Simulation summary

| Formula | Space group | Theory | Result |
|---|---|---|---|
| Sr2EuI6 | C2/m | r²SCAN+U | average spin moment ms per Eu site including the moments it induces 6.96 μ_B |
| IrIn6O12 | R-3 | r2SCAN | average spin moment ms per Ir site including the moments it induces 3 μ_B |
| KBaVF6 | P3m1 | r²SCAN+U | average spin moment ms per V site including the moments it induces 2 μ_B |
| V2MnBaK2O8 | P-3m1 | r²SCAN+U | average spin moment ms per Mn site including the moments it induces 5 μ_B |
| C8H2Mn2O6 | R-3 | r²SCAN+rVV10 | average spin moment ms per Mn site including the moments it induces 5 μ_B |
| CuEuSeF | P4/nmm | r²SCAN+U | average spin moment ms per Eu site including the moments it induces 6.99 μ_B |
| Ca3MnO4 | C2/m | r²SCAN+U | average spin moment ms per Mn site including the moments it induces 5 μ_B |
| CrLi2NaF6 | R3 | r²SCAN+U | average spin moment ms per Cr site including the moments it induces 3 μ_B |
| SrCo2(AsO4)2 | R-3 | r²SCAN+U | average spin moment ms per Co site including the moments it induces 3 μ_B |
| FeLuCsSe3 | P21/m | r²SCAN+rVV10 | average spin moment ms per Fe site including the moments it induces 4 μ_B |
| RuVAs | Pnma | r2SCAN | average spin moment ms per V site including the moments it induces 1.96 μ_B |
| VLiNa2Cl6 | R3 | r²SCAN+U | average spin moment ms per V site including the moments it induces 2 μ_B |